Calculated properties

Task: estimate the r2SCAN meta-GGA result for CsPaGeO5 (space group C2/c, No. 15).
Answer: volume per atom 17.6 Å³/atom

Q: What does r2SCAN meta-GGA give for MnPd2Cu2Au (space group Pmc21)?
A: The volume per atom is 14.2 Å³/atom.